Calculated properties

Calculations on BaPtP2O7 [Pnma] with r2SCAN meta-GGA (remark: has imaginary modes) yield a most imaginary phonon frequency of -20 cm-1, a highest phonon frequency of 1262 cm-1 and a highest longitudinal phonon frequency at gamma of 1262 cm-1.
With r²SCAN+rVV10, we obtain for rhombohedral GST-427 (remark: has imaginary modes) a most imaginary phonon frequency of -80 cm-1.
With r2SCAN meta-GGA, we obtain for Ag$_{2}$GeF$_{7}$ [C2/c, no. 15] (remark: has imaginary modes) a most imaginary phonon frequency of -30 cm-1, a highest phonon frequency of 656 cm-1 and a highest longitudinal phonon frequency at gamma of 656 cm-1.
With r²SCAN+rVV10, we obtain for BaB2Te2S6 [P-1] (remark: has imaginary modes) a most imaginary phonon frequency of -17 cm-1, a highest phonon frequency of 975 cm-1 and a highest longitudinal phonon frequency at gamma of 975 cm-1.
With r²SCAN+rVV10, we obtain for CaSn$_{5}$Se$_{6}$ [C2/m, no. 12] (remark: has imaginary modes) a most imaginary phonon frequency of -16 cm-1.
Calculations on Sr2MgWO6 [Fm-3m] with r2SCAN meta-GGA (remark: has imaginary modes) yield a most imaginary phonon frequency of -113 cm-1 and a highest phonon frequency of 873 cm-1.
Calculations on Mg$_{2}$ZnSnF$_{8}$ [Cmmm, no. 65] with r2SCAN meta-GGA (remark: has imaginary modes) yield a most imaginary phonon frequency of -84 cm-1, a highest phonon frequency of 574 cm-1 and a highest longitudinal phonon frequency at gamma of 574 cm-1.
Calculations on NaBa$_{4}$Bi$_{3}$O$_{12}$ [Im$\bar{3}$m, no. 229] with r2SCAN meta-GGA (remark: has imaginary modes) yield a most imaginary phonon frequency of -106 cm-1 and a highest phonon frequency of 688 cm-1.
Calculations on Sr$_{2}$CaIrO$_{6}$ [I4/m, no. 87] with r2SCAN meta-GGA (remark: has imaginary modes) yield a most imaginary phonon frequency of -68 cm-1 and a highest phonon frequency of 773 cm-1.
Calculations on SnTa2O6 [C2/m] with r2SCAN meta-GGA (remark: has imaginary modes) yield a most imaginary phonon frequency of -160 cm-1, a highest phonon frequency of 858 cm-1 and a highest longitudinal phonon frequency at gamma of 841 cm-1.
Calculations on GeSb$_{4}$Se$_{7}$ [P$\bar{3}$m1, no. 164] with r²SCAN+rVV10 (remark: has imaginary modes) yield a most imaginary phonon frequency of -34 cm-1.
Calculations on Co$_{3}$VSe$_{4}$ [R3m, no. 160] with r2SCAN meta-GGA (remark: has imaginary modes) yield a most imaginary phonon frequency of -17 cm-1, a highest phonon frequency of 353 cm-1 and a highest longitudinal phonon frequency at gamma of 339 cm-1.
With r2SCAN meta-GGA, we obtain for Sr2GaNbO6 [Fm-3m] (remark: has imaginary modes) a most imaginary phonon frequency of -95 cm-1 and a highest phonon frequency of 851 cm-1.
With r2SCAN meta-GGA, we obtain for potassium metaphosphate [Pnma, no. 62] (remark: has imaginary modes) a most imaginary phonon frequency of -52 cm-1, a highest phonon frequency of 1319 cm-1 and a highest longitudinal phonon frequency at gamma of 1319 cm-1.
With r2SCAN meta-GGA, we obtain for Cu$_{3}$AsO$_{4}$ [I$\bar{4}$2m, no. 121] (remark: has imaginary modes) a most imaginary phonon frequency of -95 cm-1.
With r2SCAN meta-GGA, we obtain for ordered Sn$_{0.5}$Si$_{0.5}$F$_{3}$ [Fm$\bar{3}$m, no. 225] (remark: has imaginary modes) a most imaginary phonon frequency of -70 cm-1, a highest phonon frequency of 804 cm-1 and a highest longitudinal phonon frequency at gamma of 803 cm-1.
With r²SCAN+U, we obtain for SnMoF$_{5}$ [C2/c, no. 15] (remark: has imaginary modes) a most imaginary phonon frequency of -73 cm-1 and a highest phonon frequency of 571 cm-1.
Calculations on InSe [I4/mmm] with r2SCAN meta-GGA (remark: has imaginary modes) yield a most imaginary phonon frequency of -48 cm-1.
Calculations on Ag$_{2}$Cr$_{2}$PS$_{6}$ [C2/m, no. 12] with r2SCAN meta-GGA (remark: has imaginary modes) yield a most imaginary phonon frequency of -26 cm-1, a highest phonon frequency of 424 cm-1 and a highest longitudinal phonon frequency at gamma of 424 cm-1.
With r2SCAN meta-GGA, we obtain for Al$_{2}$GeO [I$\bar{4}$2d, no. 122] (remark: has imaginary modes) a most imaginary phonon frequency of -55 cm-1.
Calculations on Fe$_{2}$O(SO$_{4}$)$_{2}$ [C2/m, no. 12] with r²SCAN+U (remark: has imaginary modes) yield a most imaginary phonon frequency of -18 cm-1, a highest phonon frequency of 1271 cm-1 and a highest longitudinal phonon frequency at gamma of 1267 cm-1.
With r²SCAN+U, we obtain for LiFeGe$_{2}$O$_{6}$ [C2/c, no. 15] (remark: has imaginary modes) a most imaginary phonon frequency of -85 cm-1, a highest phonon frequency of 945 cm-1 and a highest longitudinal phonon frequency at gamma of 938 cm-1.
With r2SCAN meta-GGA, we obtain for LaBiO$_{2}$S [P3m1, no. 156] (remark: has imaginary modes) a most imaginary phonon frequency of -30 cm-1, a highest phonon frequency of 507 cm-1 and a highest longitudinal phonon frequency at gamma of 506 cm-1.
Calculations on CoAl$_{2}$F$_{9}$ [C2/m, no. 12] with r²SCAN+U (remark: has imaginary modes) yield a most imaginary phonon frequency of -194 cm-1, a highest phonon frequency of 777 cm-1 and a highest longitudinal phonon frequency at gamma of 777 cm-1.